Pt3Co3Mg2C2 (space group P-4m2, no. 115)
functional: r2SCAN
net magnetic moment μ: 0.50 Bohr magnetons per atom

Ga4AlAs5 (space group I-4), -0.8% biaxial strain in the (001) plane
functional: HSE06
calculated lowest direct bandgap: 1.631 eV
measured: Al0.2Ga0.8As (alloy, F-43m): band gap 1.76 eV (film, low temperature, -400 mV bias, photocurrent onset)

GaInAsBi (space group Pmm2, no. 25)
functional: PET-OMat-S (machine-learned potential)
min. optical phonon freq. at Γ (imag. as negative): 37.70 1/cm

CoCu2Al2 (space group R3m), +2% biaxial strain in the (0001) plane
functional: MS2
net magnetic moment μ: 0.32 Bohr magnetons per atom